First-principles data

Q: What does r2SCAN+rVV10 give for O₁₂Sc₆W [R3̄, #148]?
A: The bulk modulus K is 185 GPa.

Q: What does r2SCAN meta-GGA give for Ga₅In₇Sn₃Zr₅ [F222, #22]?
A: The bulk modulus K is 93 GPa.